Simulation summary

Compound; Functional; Mean atomic volume [Å³/atom]
ZnSc2O4 spinel; r²SCAN; 11.9